Q: What does MACE-MPA-0+D3(BJ) (machine-learned potential) give for ordered Sc0.25Al0.5In0.25N (space group Pmmm)?
A: The formation enthalpy is -0.99 eV/atom.

Q: What does PBE give for the (11-20) surface plane of trigonal Ti2C (space group R-3m) (6.2 Å film)?
A: The surface energy is 2.90 J/m2.

Q: What does PET-MAD-S 1.6 (machine-learned potential) give for Ag_Au in cubic Laves phase NaAu2 (1 in 16)?
A: The substitution energy is 0.31 eV.

Task: estimate the PET-OMat-S (machine-learned potential) result for gamma-MoC (space group P-6m2).
Answer: volume per atom 10.4 Å³/atom

Q: What does PBE give for the (001) surface plane of FeB-type TiSi (space group Pnma) (9.9 Å film)?
A: The DOS within ~0.2 eV of E_F is 0.839 states/eV per atom.

Q: What does PBEsol give for CuInAl (space group Fmmm)?
A: The incompressibility is 92 GPa.

Q: What does PBEsol give for Va_O^{×} (3-fold site) in MgV2O6 (space group C2/m) (27-atom cell)?
A: The total magnetization of the cell is 2 μB and the largest atomic spin magnetic moment is 1.269 μB.

Q: What does PBEsol give for a neutral O vacancy in ZrO2 (space group P42/nmc) (24-atom cell, O-rich)?
A: The energy of formation is 5.96 eV.